Simulation summary

| Compound | System | Method | Remark | Result |
|---|---|---|---|---|
| Si-O bond breaking by H2O, with assistance from H3PO4, in the water-solvated Si(OH)3-OSiF3 cluster model of SiO2 | with 3 extra explicit water molecules and 1 M etchant, via an associative route | ωB97M-V/C-PCM//B3LYP-D4 | this method missed its lab check; in ωB97M-V/SMD it lies below a neighboring minimum, so is no barrier from that side | Gibbs free energy of the second transition state (H transfer) relative to the separated reactants at 25 °C 64.8 kJ/mol |
| Ge–O bond rupture in Ge(OH)3-OH on reaction with HF in aqueous medium | with 3 extra explicit water molecules and 1 M etchant, via an associative route | LC-ωPBE-D3(BJ)/SMD//B3LYP-D4 | this method missed its lab check; in ωB97M-V/SMD it lies below a neighboring minimum, so is no barrier from that side | Gibbs free energy of the second transition state (H transfer) relative to the separated reactants at 25 °C 15.5 kJ/mol |
| aqueous cleavage of the Si-Si bond of Si(AsH2)(SiH3)(OH)-SiH3 (a cluster model of silicon with arsenic) by water | adduct-free direct route in pure H₂O, 3 explicit waters in addition to the reactants | PBE0-D3(BJ)/SMD//B3LYP-D4 | this method missed its lab check; in ωB97M-V/SMD it lies below a neighboring minimum, so is no barrier from that side | Gibbs free energy of TS2 (3 H transfers) relative to the separated reactants at 25 °C 86.3 kJ/mol |
| aqueous cleavage of the B-O bond of B(OH)2-OSi(OH)3 (a cluster model of borosilicate glass) by HF with HCl | associative mechanism, 3 additional explicit waters, preformed etchant complex at 1 mol/L | LC-ωPBE-D3(BJ)/SMD//B3LYP-D4 | this method missed its lab check; in ωB97M-V/SMD it lies below a neighboring minimum, so is no barrier from that side | Gibbs free energy of the second transition state (H transfer) relative to the separated reactants at 25 °C 19.2 kJ/mol |
| the aqueous cleavage of the Si-As bond of SiH2(OH)-AsH2 (a cluster model of arsenic-doped silicon) by water | 3 further explicit waters, in pure water, direct path with no adduct | PBE0-D3(BJ)/SMD//B3LYP-D4 | this method missed its lab check; in ωB97M-V/SMD it lies below a neighboring minimum, so is no barrier from that side | Gibbs free energy of the second transition state (H transfer) relative to the separated reactants at 25 °C 43.6 kJ/mol |
| water-induced Ga–P bond scission in aqueous Ga(OH)2(H2O)-PH2 (a molecular model of GaP) | hydrolytic cleavage in neat water with 2 additional explicit waters | PBE0-D3(BJ)/SMD//B3LYP-D4 | this method missed its lab check; in ωB97M-V/SMD it lies below a neighboring minimum, so is no barrier from that side; includes the metal's uptake of water; the metal may hold too few waters | free energy of the second transition state (Ga–P bond breaking) relative to the isolated reactants at 25 °C 14.6 kJ/mol |
| the aqueous cleavage of the Si-N bond of SiF3-NH2 (a cluster model of silicon nitride) by water | 3 further explicit waters, in pure water, associative path | ωB97M-V/SMD//B3LYP-D4 | this method missed its lab check; in ωB97M-V/SMD it lies below a neighboring minimum, so is no barrier from that side | Gibbs free energy of the second transition state (H transfer) relative to the separated reactants at 25 °C 15.6 kJ/mol; Gibbs energy ΔG of transition state 3 (involving 2 hydrogen transfers) at 25 °C referenced to the reactants at infinite separation 13.1 kJ/mol |
| H3PO4-aided reaction of Si(OH)3-N(SiH3)2 (SiN cluster model) with liquid water to break the Si-N bond | with 3 extra explicit water molecules and 1 M etchant, via an associative route | ωB97M-V/SMD//B3LYP-D4 | this method missed its lab check; in ωB97M-V/SMD it lies below a neighboring minimum, so is no barrier from that side | Gibbs free energy of the second transition state (H transfer) relative to the separated reactants at 25 °C 48.0 kJ/mol; free energy of the third transition state (Si-N bond breaking) with respect to the isolated reactants at 25 °C 42.9 kJ/mol |
| scission of the Si-N bond of Si(NH2)(OH)2-NHSiH3 (a Si3N4 model cluster) by HF2⁻ in aqueous solution | with 3 extra explicit water molecules and 1 M etchant, via an associative route | LC-ωPBE-D3(BJ)/SMD//B3LYP-D4 | this method missed its lab check; in ωB97M-V/SMD it lies below a neighboring minimum, so is no barrier from that side | Gibbs free energy of the second transition state (H transfer) relative to the separated reactants at 25 °C 26.0 kJ/mol; G(TS3, H transfer) − G(isolated reactants) at 25 °C 24.8 kJ/mol |
| reaction SiH2(OH)-SiH(SiH3)2 + F⁻ (Si-Si cleavage, aqueous, Si cluster model) | with 3 extra explicit water molecules and 1 M etchant, via an associative route | DLPNO-CCSD(T)/CBS//B3LYP-D4 plus ωB97M-V/SMD solvation | this method missed its lab check; in ωB97M-V/SMD it lies below a neighboring minimum, so is no barrier from that side | free energy of the second transition state (Si–Si bond breaking) with respect to the isolated reactants at 25 °C 37.9 kJ/mol |
| Si–N bond scission by aqueous HF/HCl in the SiN_x model cluster Si(NH2)2(OH)-NHSiH3 | associative mechanism, 3 additional explicit waters, preformed etchant complex at 1 mol/L | LC-ωPBE-D3(BJ)/SMD//B3LYP-D4 | this method missed its lab check; the vibrations don't confirm a saddle | G_rel(TS2) at 25 °C (Si–O bond making, isolated reactants = 0) -82.1 kJ/mol |
| cleavage of the Si–Br bond in Si(SiH3)3–Br (a cluster model of halogen-etched silicon) by NH3 in aqueous solution | with 3 extra explicit water molecules and 1 M etchant, via an associative route | r2SCAN-D4/SMD//B3LYP-D4 | this method missed its lab check; no saddle was found, so a constrained structure stands in for it | free energy of the second transition state (Si–Br bond breaking) relative to the isolated reactants at 25 °C 32.6 kJ/mol |
| acid-assisted (H3O⁺) Si–N bond breaking by H2O at Si(NH2)2-NH in the Si3N4 model ring Si(NH2)2NH(SiH2NH) in aqueous medium | with 3 extra explicit water molecules and 1 M etchant, via an associative route | r2SCAN-D4/SMD//B3LYP-D4 | this method missed its lab check; in ωB97M-V/SMD it lies below a neighboring minimum, so is no barrier from that side | Gibbs free energy of the second transition state (H transfer) relative to the separated reactants at 25 °C -25.4 kJ/mol; Gibbs energy ΔG of transition state 3 (involving 2 hydrogen transfers) at 25 °C referenced to the reactants at infinite separation -28.0 kJ/mol |
| aqueous cleavage of the Ti-N bond of Ti(OOH)(OH)2-NHTi(OH)3 (a cluster model of titanium nitride in peroxide) by H3PO4 | 3 extra explicit H2O, [etchant] = 1 M, incoming ligand coordinates to the metal first | LC-ωPBE-D3(BJ)/SMD//B3LYP-D4 | this method missed its lab check; in ωB97M-V/SMD it lies below a neighboring minimum, so is no barrier from that side; includes the metal's uptake of water; the metal may hold too few waters; forms with a further bridge, which can be much lower, were left out | Gibbs free energy of the second transition state (H transfer) relative to the separated reactants at 25 °C 8.1 kJ/mol |
| Si-H bond breaking by aqueous OH⁻ etchant on silicon (SiH(SiH3)2-H cluster model) | with 2 extra explicit water molecules and 1 M etchant, via an associative route | r2SCAN-D4/SMD//B3LYP-D4 | this method missed its lab check; no saddle was found, so a constrained structure stands in for it | free energy of the second transition state (Si–H bond breaking) relative to the isolated reactants at 25 °C 58.2 kJ/mol |
| aqueous HF + H3O⁺ etch step on an oxidized Hf nitride surface (cluster Hf(OH)3-NHHf(OH)3, Hf-N bond broken) | route starting with metal binding of the new group, in 1 M pre-associated etchant with 3 extra explicit solvent waters | ωB97M-V/C-PCM//B3LYP-D4 | this method missed its lab check; no saddle was found, so a constrained structure stands in for it; includes the metal's uptake of water; the metal may hold too few waters; forms with a further bridge, which can be much lower, were left out | free energy of the second transition state (Hf–N bond breaking) relative to the isolated reactants at 25 °C -197.9 kJ/mol |